DFT results

methylated amorphous SiO<sub>2</sub> as a model for SiOCH, with 2.8 Si–CH<sub>3</sub> nm⁻² and 1.4 OH nm⁻², reaction O-H* + Ru(EtCp)2 → O-Ru(EtCp)* + EtCpH (Ru(EtCp)2 = bis(ethylcyclopentadienyl)ruthenium) at a full inhibitor layer of (diethylamino)trimethylsilane (bound by SiMe3(NEt2) + H* → SiC3H9* + C4H11N; 0.7 per nm²), 1.45 nm² supercell, gas pressure 10 Pa / transition-state theory on HSE06-D3(BJ)//r2SCAN+rVV10 (remark: not checked against measurements; one patch of a glass that a learned potential made; the slab may have a lower form; with estimated vibrations) / activation energy of the reaction from the adsorbed state, from the local Arrhenius slope at 250 °C 2.68 eV / log10[k(250 °C)/s⁻¹] for the adsorbed precursor state reacting -12.6 / log10 of the reverse rate constant in s⁻¹ at 250 °C 7.5 / Arrhenius desorption energy E<sub>des</sub> of the gaseous product, T = 250 °C 1.13 eV / log10 of the desorption rate constant of the gaseous product in s⁻¹ at 250 °C 8.3 / log10 of the reactive uptake coefficient at 250 °C -23.3
amorphous Si<sub>3</sub>N<sub>4</sub> with 4.3×10¹⁴ cm⁻² NH<sub>2</sub> and 4.3×10¹⁴ cm⁻² NH, reaction NH2* + MeSH → SMe* + NH3 (MeSH = methanethiol), 1.16 nm² supercell, gas pressure 10 Pa / transition-state theory on rev-vdW-DF2//r2SCAN+rVV10 (remark: this method missed its lab check on sticking probabilities; its edge-sharing tetrahedra may be unusually reactive; one patch of a glass that a learned potential made; the slab has a lower form) / activation energy of the reaction from the adsorbed state, from the local Arrhenius slope at 250 °C 1.09 eV / log10[k(250 °C)/s⁻¹] for the adsorbed precursor state reacting 1.3 / log10 of the reverse rate constant in s⁻¹ at 250 °C 0.8 / log10 of the reactive uptake coefficient at 250 °C -10.1